Calculated properties

Task: estimate the r2SCAN result for Be on Al's site next to a vacancy of Al in zinc-blende AlAs (F-43m) (remark: Be_Al–v_Al can rearrange into a lower defect; v_Al can rearrange into a lower defect).
Answer: E$_{bind}$ ((Be$_{Al}$-V$_{Al}$)$^{2-}$ formed from Be$_{Al}^{-}$ + V$_{Al}^{-}$, > 0 is attractive) -0.18 eV, E$_{bind}$ ((Be$_{Al}$-V$_{Al}$)$^{3-}$ formed from Be$_{Al}^{-}$ + V$_{Al}^{2-}$, > 0 is attractive) -0.45 eV and E$_{bind}$ ((Be$_{Al}$-V$_{Al}$)$^{4-}$ formed from Be$_{Al}^{-}$ + V$_{Al}^{3-}$, > 0 is attractive) -1.11 eV

Q: What does r2SCAN give for a neutral Zn monovacancy in monoclinic Sr$_2$Zn$_2$As$_3$ (C2/m) (4i, frac. coords. 0.46 0 0.19, μ_Zn at the Zn-rich limit)?
A: The unrelaxed defect formation energy is 1.43 eV and the ΔM$_{tot}$ is 0.0 μB.

Task: estimate the r2SCAN result for Ti on Si's site next to a vacancy of N in beta-Si3N4 (P63/m).
Answer: E$_{bind}$ ((Ti$_{Si}$-V$_{N}$)$^{3+}$ formed from Ti$_{Si}^{0}$ + V$_{N}^{3+}$, > 0 is attractive) 0.55 eV, E$_{bind}$ ((Ti$_{Si}$-V$_{N}$)$^{+}$ formed from Ti$_{Si}^{0}$ + V$_{N}^{+}$, > 0 is attractive) 1.02 eV, E$_{bind}$ ((Ti$_{Si}$-V$_{N}$)$^{0}$ formed from Ti$_{Si}^{0}$ + V$_{N}^{0}$, > 0 is attractive) 1.91 eV, E$_{bind}$ ((Ti$_{Si}$-V$_{N}$)$^{-}$ formed from Ti$_{Si}^{0}$ + V$_{N}^{-}$, > 0 is attractive) 2.10 eV, E$_{bind}$ ((Ti$_{Si}$-V$_{N}$)$^{2-}$ formed from Ti$_{Si}^{-}$ + V$_{N}^{-}$, > 0 is attractive) 1.87 eV and E$_{bind}$ ((Ti$_{Si}$-V$_{N}$)$^{3-}$ formed from Ti$_{Si}^{-}$ + V$_{N}^{2-}$, > 0 is attractive) 1.36 eV

Q: What does r2SCAN with HSE06 band edges give for Ti vacancy in TiNb3O6 (R-3) (in the growth that favours it most)?
A: The defect formation energy at mid-gap is 4.05 eV.

Q: What does r2SCAN with HSE06 band edges give for Zr incorporated on the Dy sublattice in tetragonal DyNbO$_4$ (remark: further charges may be stable)?
A: The emission FWHM at 300 K for hole capture in charge state 0 is 0.65 eV.

Task: estimate the r2SCAN result for a Zr–H defect pair (Zr$_{Ga}$–H$_{i}$) in monoclinic Ga$_2$O$_3$.
Answer: E$_{bind}$ ((Zr$_{Ga}$-H$_{i}$)$^{2+}$ formed from Zr$_{Ga}^{+}$ + H$_{i}^{+}$, > 0 is attractive) -0.43 eV

Q: What does r2SCAN with HSE06 band edges give for B incorporated on the O sublattice in ferroelectric orthorhombic ZrO$_2$ (crystallographic site 4a located at 0.23, 0.96, 0.75) (remark: further charges may be stable)?
A: The ε(+/3+) − E$_v$ is 3.79 eV, the E$_c$ − ε(+/3+) is 1.70 eV, the ε(3-/+) − E$_v$ is 4.19 eV and the E$_c$ − ε(3-/+) is 1.30 eV.

Task: estimate the r2SCAN+rVV10 with HSE06 band edges result for a Mg-on-Sn antisite defect in tetragonal Mg$_2$SnSiAs$_4$ (I-4) (remark: further charges may be stable).
Answer: ε(2-/-) − E$_v$ 0.76 eV and E$_c$ − ε(2-/-) 1.13 eV

Task: estimate the HSE06 result for a Si–O defect pair (Si$_{La}$–O$_{i}$) in hexagonal La$_2$O$_3$ (P-3m1) (remark: the host may rearrange around Si_La–O_i(-3)).
Answer: E$_{bind}$ (Fermi energy at the conduction band edge, > 0 is attractive) 0.56 eV

Q: What does r2SCAN give for a (110)-oriented orthorhombic Tb$_3$Tl$_5$ surface (Cmcm) (terminated by a half layer of Tl, with Tl beneath)?
A: The Δz of surface Tl (positive away from the slab center) is 0.23 angstrom.

Task: estimate the r2SCAN result for a (110)-oriented orthorhombic Y$_3$Ge$_7$ surface (Cmmm) (Ge-terminated, with Ge and Ge beneath).
Answer: work function φ 4.67 eV

Task: estimate the r2SCAN+rVV10 with HSE06 band edges result for Sn incorporated on the As sublattice in InAs (remark: further charges may be stable).
Answer: ε(0/+) − E$_v$ 0.00 eV and E$_c$ − ε(0/+) 0.42 eV

Task: estimate the r2SCAN+U result for a (11-20)-oriented trigonal InAlVF$_6$ surface (P312) (F-terminated, with F beneath, from the bulk band edges).
Answer: conduction band minimum below the vacuum level 2.21 eV

Task: estimate the r2SCAN with HSE06 band edges result for Cu incorporated on the Zn sublattice in wurtzite ZnS (P6$_3$mc) (remark: further charges may be stable).
Answer: ε(-/0) − E$_v$ 1.50 eV and E$_c$ − ε(-/0) 1.94 eV
In experiments on ZnS (phase not stated), the defect level above the valence band is 1250 meV, or 1.25 eV (for Cu, acceptor). In experiments on ZnS (zinc blende, F-43m), the defect level above the valence band is 1.2 eV (for Cu, acceptor).

Task: estimate the r2SCAN result for a (110)-oriented orthorhombic Mg$_6$Ge$_2$Si surface (Immm) (terminated by 3 Mg, with Ge$_2$Si beneath).
Answer: computed E$_g$(surface) 0.43 eV

Q: What does r2SCAN with HSE06 band edges give for interstitial Ga in orthorhombic LaGaO3 (Pnma) (in the growth that favours it most) (remark: further charges may be stable)?
A: The defect formation energy at mid-gap is 4.73 eV.

Q: What does HSE06 give for Ti on Mg's site in MgO (Fm-3m)?
A: The full width at half maximum of the emission band at 300 K for electron capture at charge +2 is 0.86 eV.

Task: estimate the r2SCAN+rVV10 with HSE06 band edges result for the Te self-interstitial in rhombohedral BiScTe$_3$ (R3m) (at the allowed chemical potentials that minimize its formation energy) (remark: further charges may be stable).
Answer: defect formation energy at mid-gap 2.09 eV

Q: What does r2SCAN give for Sn hopping between interstitial positions in ZnO (+2 charge state) (remark: this method missed its lab check)?
A: The E$_{mig}$ (within the (0 0 1) plane) is 1.01 eV.

Task: estimate the r2SCAN+rVV10 with HSE06 band edges result for Sb vacancy in Ba3Sb2O (Pbam) (site 4h at 0.11 0.98 0.5, in the growth that favours it most) (remark: further charges may be stable).
Answer: energy of formation for net charge +1 with the electron chemical potential at the VBM 0.49 eV

Task: estimate the r2SCAN result for a (010)-oriented orthorhombic TiBi$_2$ surface (Fddd) (terminated by a half layer of Ti$_2$Bi$_2$, with Bi beneath).
Answer: surface energy per unit area 0.67 J/m²

Task: estimate the DD-RSH-CAM result for O on P's site in MgP2 (P43212) (site 8b at 0.2 0.72 0.44).
Answer: ε(0/+) − E$_v$ 1.36 eV, E$_c$ − ε(0/+) 1.06 eV, ε(-/0) − E$_v$ 1.55 eV and E$_c$ − ε(-/0) 0.87 eV

Task: estimate the HSE06 result for a (110)-oriented orthorhombic Sr$_5$In$_2$P$_6$ surface (Pbam) (terminated by a half layer of Sr, with P beneath, from the bulk band edges).
Answer: conduction band minimum below the vacuum level 1.89 eV

Task: estimate the r2SCAN+rVV10 result for a random alloy of Hg0.491Mg0.509S (F-43m).
Answer: atomic volume 23.9 Å³ per atom